Calculated properties

amorphous SiO2 surface with 1.4 free OH/nm², etch step (*O)3Si(OH) + HF(g) + HF(g) → (*O)3SiF + HF(g) + H2O(g) (HF replacing OH, with a second HF as the proton's relay), at the Si atom initially coordinated to four O atoms at 1.62, 1.64, 1.64 and 1.66 Å, breaking the 1.62 Å bond, 1.45 nm² supercell by HSE06-D3(BJ)//r2SCAN+rVV10 with a ωB97M-V cluster correction (remark: not checked against measurements; one patch of a glass that a learned potential made; one site of one small amorphous model; the surface is metastable, as it has a lower form) → ΔE_ads of the co-adsorbed reactant pair (negative if favorable) -0.86 eV